{"compound": "Hf5S7Se3", "system": "As substituting for S (site 6 of 7) in a sheet, 1 in 14", "method": "HSE06", "remark": "doubtful", "M_tot per cell [μ_B]": 0.000, "largest local magnetic moment (spin contribution) [μ_B]": 0.000}
{"compound": "cubic Ir2Ba", "space_group": "P4332", "method": "HSE03", "DOS within ~0.4 eV of EF [states/eV per atom]": 0.538}
{"compound": "VIr5", "space_group": "Cmmm", "system": "(100) surface, 7.6 Å film", "method": "vdW-DF2", "DOS within ~0.2 eV of EF [states/eV per atom]": 1.138}
{"compound": "orthorhombic Zn3AgAu4Ba2", "space_group": "C222", "method": "HSE06", "DOS within ~0.4 eV of EF [states/eV per atom]": 0.351}
{"compound": "triclinic AuBa2N2", "space_group": "P-1", "system": "neutral barium monovacancy, 30-site supercell, all Δμ = 0 relative to the elemental phases", "method": "PET-OMat-S (machine-learned potential)", "ΔEf [eV]": 2.36}
{"compound": "Cs3Ag3AsP", "space_group": "R3m", "method": "HSE06", "Hill-averaged shear modulus GH [GPa]": 7.04, "isotropic Young's modulus in the Voigt–Reuss–Hill (VRH) scheme [GPa]": 18.86, "energy of mixing ΔE_mix (reference states: Cs3Ag3P2 and Cs3Ag3As2, both in space group R-3m) [meV/atom]": 0.586, "Poisson's ratio (Voigt–Reuss–Hill average)": 0.340, "longitudinal wave velocity of the polycrystalline aggregate [km/s]": 2.377, "S-wave velocity of the polycrystalline material [km/s]": 1.169}
{"compound": "MgNi2Si2", "space_group": "I4/mmm", "method": "HSE06", "DOS within ~0.2 eV of EF [states/eV per atom]": 0.393}
{"compound": "orthorhombic Y2CsF7", "space_group": "Cmmm", "system": "neutral fluorine monovacancy (site 3 of 3), 40-atom supercell", "method": "HSE06", "mean outward NN displacement Δr around the defect [angstrom]": -0.021, "maximum host-atom displacement [angstrom]": 0.089}